Simulation summary

Al5CoCuIrRu2 (Pm)
functional: GGA-PBEsol
formation enthalpy: -0.7 eV/atom